Computed values

We ran r2SCAN+D3(BJ)-ATM on the (100) surface of KAg2VO4 (I-42m) (5.8 Å film) and found that its surface formation energy is 0.53 J/m².